UNi4Pt [R3m] by PBEsol -> volume 13 A^3/atom
AgGa₂Se₄ [No. 82], substitutional aluminum on the gallium site (site 1 of 2), substituted fraction x = 1/10 by PBEsol -> unit-cell edge length a 5.573 angstrom, cell parameter along the c axis 10.84 angstrom, mean dopant–neighbour distance over the 4 closest atoms 2.403 angstrom, change in average atomic volume 0.186 %